Calculated properties

compound & symmetry & system & method & remark & d_min(As–X) in bulk, X = any neighboring atom, charge state 0 [Å] & q_Löwdin(As), bulk, defect charge 0 [e] & Hirshfeld magnetic moment of As in the bulk in charge state 0 [μ_B] & relaxation volume Ω_rel in the bulk for charge state 0 [Å^3] \\
\hline
Si & Fd-3m & interstitial As at the Lomer edge dislocation, Burgers vector 1/2⟨110⟩, line along ⟨110⟩, glide plane (001), core structure: 5/7 ring, one defect per 15.4 Å of line & r2SCAN meta-GGA & the crystal between the cell's cores is strongly sheared & 2.26 & -0.04 & 0.35 & 19.9 \\